Calculated properties

At the transition-state theory with Eckart tunneling on ωB97M-V//ωB97X-D3(BJ) level, the addition channel of the gas-phase MoO2I2 + HCl reaction leading to MoO(OH)ClI2 (remark: not checked against measurements; part of the path wasn't followed, so the barrier may be higher; may be far slower at low pressure) shows a log10(k_∞/cm³ molecule⁻¹ s⁻¹) at 100 °C of -22.2, a log10(k_∞/cm³ molecule⁻¹ s⁻¹) at 200 °C of -20.4, a log10(k_∞/cm³ molecule⁻¹ s⁻¹) at 300 °C of -19.1 and a log10(k_∞/cm³ molecule⁻¹ s⁻¹) at 400 °C of -18.3.
At the r2SCAN-D4/SMD//B3LYP-D4 with no outer waters and a literature proton hydration energy level, the aqueous half-reaction [MoOCl2(OH)(H2O)2] + e⁻ ⇌ [MoCl2(OH)3(H2O)]⁻ (remark: the same calculation in ωB97M-V/SMD missed its lab check; the method's mean absolute error on like measurements is 0.26 V) shows a standard half-cell reduction potential versus SHE of -0.39 V.
At the LAK on r2SCAN geometries level, an O atom (bonded to 2 In and 2 Zn; 3.79 Å from the defect) at interstitial H (charge -1; as H on metal; nearest metals Zn at 1.7 Å, Zn at 1.8 Å, In at 2.8 Å, Zn at 2.9 Å and Zn at 3.1 Å) in In-Zn-O in the amorphous phase (In:Zn at. ratio 1:1) (remark: such values missed their lab check; a learned potential made the glass; usually not the lowest form at this charge) shows a ¹⁷O QCC (C_Q) of -3.06 MHz.
At the rev-vdW-DF2 level, the reaction CHC* → CH* + C* on Si-terminated HfSi(210) (axes b < c < a) (remark: this method missed its lab check; the surface itself rearranges) shows an activation barrier relative to the adsorbed reactant of 1.55 eV.
At the ωB97M-V//ωB97X-D3(BJ) level, the gas-phase dissociation WOCl4(PMe3) → WOCl4 + PMe3 (remark: not checked against measurements) shows a BDE at 0 K of 1.06 eV.
According to HSE, Se on Te's site in free-standing monolayer 2H-MoTe2 has a thermodynamically stable charge state with the Fermi level at mid-gap of 0.00 e and an only stable charge state of 0.00 e.
At the HISS level, the Ge-vacancy pair (GeSi–VN) in beta-silicon nitride (on the N site with 3 Si neighbours at a mean 1.74 Å, net spin 0 μB at charge +1 and 1 μB at charge 0, in a metastable form at charge 0) shows a mass-weighted lattice relaxation ΔQ between the +1 and 0 charge states of 2.03 amu^½ Å and a maximum displacement of any atom between the q = +1 and q = 0 geometries of 0.16 Å.
At the r2SCAN (VASP) level, Cu_Ru at the ISF on the (111) plane in cubic ruthenium (Fm-3m, #225) shows a Bader charge on Cu at the site closest to the fault plane of 0.1 e, a minimum Cu–Ru separation for the site nearest the fault plane of 2.659 Å, a Cu off-site displacement (site nearest the fault plane) of 0.05 Å, a Bader charge of Cu far from the fault of 0.1 e, a d_min(Cu–Ru) far from the fault of 2.696 Å and an off-center displacement of Cu far from the fault of 0.00 Å.
At the PBE0-D3(BJ)//ωB97X-D3(BJ) level, the gas-phase dissociative electron attachment e⁻ + SbH2(NEtMe) → SbH(NEtMe)⁻ + H (remark: not checked against measurements) shows a thermochemical threshold at 0 K of 1.44 eV.
At the GGA-PBEsol level, HfO2 in the tetragonal P42/nmc structure with Ba replacing 6.25% of the cations, charge-balanced by vacancies on 3.12% of the O sites (stress-free, one quasi-random Hf30Ba2O62 cell) (remark: not checked against measurements; the tetragonal cell is distorted, and is tetragonal only on average) shows a shortest cell edge in the pseudocubic setting of 5.095 Å, a second-longest pseudocubic lattice parameter of 5.120 Å and a long-axis lattice parameter of the pseudocubic cell of 5.181 Å.
At the ωB97M-V//r2SCAN+rVV10 level, the etch reaction PbF2(s) + CH3OH(g) → PbF(OCH3)(g) + HF(g) of bulk PbF2 (Fm-3m) (remark: only r2SCAN+rVV10 has a lab check's verdict) shows an overall energy of reaction per atom etched of 2.98 eV.
At the r2SCAN+rVV10 on rescaled r2SCAN geometries level, an interstitial N atom (N_i) in tetragonal Al3 Ru2 (I4/mmm, #139) (under 1 bar of N2, if no compound forms) (remark: not checked against measurements) shows a log10 of the equilibrium concentration of dissolved N in atoms per host atom at 100 °C of -8.5, a log10 of the equilibrium concentration of dissolved N in atoms per host atom at 400 °C of -6.9 and a log10 of the equilibrium concentration of dissolved N in atoms per host atom at 800 °C of -6.1.
According to RPBE//r2SCAN+rVV10, the reaction Zr(acac)2* + F* + Hacac(g) → Zr(acac)3* + HF(g) at a top Zr atom (originally bonded to 6 F) on β-ZrF4(-111) (1.80 nm² cell) (remark: not checked against measurements) has a reaction energy ΔE for taking up the ligand of 1.04 eV.
At the r²SCAN level, W at the coincidence interface of Ru(0001) with Si-terminated 3C-SiC(111) (one solute atom per 0.76 nm², matched at 4:3 surface cells, rotated by 30°, SiC strained by 1.4% and 1.4%) (remark: not checked against measurements; an idealized interface, with no sites tried inside the SiC; includes a transfer of charge that parted faces wouldn't have) shows a solute segregation energy to the free SiC fracture surface relative to a substitutional site in bulk Ru (negative if bound) of 2.56 eV.
At the LAK + Boltzmann transport with a constant mean free path level, hexagonal Au1 Sc1 Si1 (P-6m2, #187) (r2SCAN structure) (remark: not checked against measurements) shows a transverse ordinary magnetoresistance Δρ/ρ_0 (three-axis mean, B × mean free path = 100 T·nm) of 1.1 %, a transverse ordinary magnetoresistance Δρ/ρ_0 (three-axis mean, B × mean free path = 1000 T·nm) of 85 %, a longitudinal orbital MR (three-axis average, field × mean free path = 100 T nm) of 0.086 % and a longitudinal orbital MR (three-axis average, field × mean free path = 1000 T nm) of 2.0 %.
At the r2SCAN+rVV10//rev-vdW-DF2 level, the reaction CH3NH2* → CH3* + NH2* on Ir(111) (remark: the same calculation in rev-vdW-DF2 missed its lab check; a stray imaginary mode, so a lower structure may lie near) shows an activation barrier relative to the adsorbed reactant of 2.65 eV and a transition-state energy relative to the gas-phase reactant of 0.91 eV.
At the rev-vdW-DF2 level, the reaction Ir(C2H4)2(Cp)* → Ir(cyclo[CCHCHCHCH])(C2H4)2* + H* on Si-terminated IrSi(011) (axes b < a < c) (remark: this method missed its lab check; an adsorbed state has a lower form, perhaps behind a barrier) shows an activation barrier relative to the adsorbed reactant of 0.56 eV.
At the optB88-vdW//rev-vdW-DF2 level, the reaction Al(CH3CH(CH3)O)(N(CH3)2)* → Al(N(CH3)2)* + CH3CH(CH3)O* on Al-terminated γ-TiAl(110) (remark: this method puts whole depositions too far uphill) shows a ΔE_rxn (species adsorbed separately) of 0.55 eV.
According to rev-vdW-DF2//r2SCAN+rVV10, atomic F adsorbed on Si(100)-(2×1), with one Cl on each dimer atom (coverage 0.85 per nm²) (remark: not checked against measurements; a bond of the surface opens) has an adsorbate binding energy E_b (more negative = stronger binding) of -3.86 eV and an adsorption energy with respect to 1/2 F2(g) of -2.69 eV.
At the transition-state theory on optB88-vdW//r2SCAN+rVV10 level, MoCl5 adsorbed on a full inhibitor layer of 1,3-diisopropylimidazol-2-ylidene (bound by IiPr → IiPr*; 0.9 per nm²) on amorphous Al2O3 with 7.2 OH/nm² (1.11 nm² cell, gas at 10 Pa) (remark: not checked against measurements; one patch of a glass that a learned potential made; the slab has a lower form; with estimated vibrations) shows a log₁₀ of the equilibrium fractional surface coverage of the undissociated molecule at 400 °C, reactions excluded of -0.1.
At the r2SCAN-D4//ωB97X-D3(BJ) level, the gas-phase dissociative electron attachment e⁻ + MoCl4(PMe3)2 → MoCl4(PMe3)⁻ + PMe3 (remark: not checked against measurements) shows a thermochemical threshold at 0 K of -1.19 eV.
According to one-shot HSE06 on r2SCAN+rVV10 orbitals and geometries, a free-standing (110) film of 3 cation layers cut from α-PbO2-type (Pbcn) SnO2 (indexed on a 4.7 × 5.7 × 5.2 Å cell, bare) (remark: not checked against measurements) has an E_surf (mean of both faces) of 1.4 J/m^2, an E − E_bulk(rutile, P42/mnm) of 621.7 meV per cation and a relative energy of the corresponding bulk phase (bulk rutile, P42/mnm, taken as zero) of 59.5 meV per cation.
At the HSE06 on r2SCAN geometries level, an H atom (of a hydroxyl; nearest O at 0.993 and 1.77 Å; its O has Ga at 1.93 Å (which has 5 O), In at 2.12 Å (5 O)) at interstitial H (charge +1; as a hydroxyl; nearest metals Ga at 2.4 Å, In at 2.6 Å, In at 2.6 Å, In at 2.9 Å and In at 3.2 Å) in In-Ga-O in the amorphous phase (In:Ga at. ratio 1:1) (remark: such values missed their lab check, which had only other elements; a learned potential made the glass) shows a ²H QCC (C_Q) of 0.213 MHz and an electric field gradient asymmetry parameter of 0.11.
According to r2SCAN+rVV10, a nonpolar o-phase (Pbcn) ZrO2 (111) film with 5 layers of metal ions and vacuum on both sides (indexed on a 5.0 × 5.6 × 5.2 Å cell, with 2 × (O replaced by NH) on each face per 48 Å² cell) (remark: not checked against measurements; the Pbcn crystal isn't quite a minimum; it may have no barrier to the lower form; only metastable) has a vertical distance from cation layer 1 to cation layer 2, counted from the surface and averaged over the upper and lower faces of 2.917 Å and a vertical distance from cation layer 2 to cation layer 3, counted from the surface and averaged over the upper and lower faces of 3.064 Å.